First-principles data

When NbV (space group Pm-3m, no. 221) is calculated with PBE (remark: doubtful: it includes the strain energy of another functional's geometry), the ΔH_mix from the Im-3m end members V and Nb is 53.45 meV/atom.